{"formula": "Sr₂PdZnN", "sg": "P4/mmm", "xc": "DFT-PBEsol", "resistivity at 300 K [μΩ cm]": 28.3}
{"formula": "MgScCuZn", "sg": "F-43m", "xc": "DFT-PBEsol", "resistivity at 300 K [μΩ cm]": 14.5}
{"formula": "CaNiGe", "sg": "P4/nmm", "xc": "DFT-PBEsol", "resistivity at 300 K [μΩ cm]": 30.5}
{"formula": "NbW₃MoC₅", "sg": "P3m1", "xc": "DFT-PBEsol", "resistivity at 300 K [μΩ cm]": 21.7}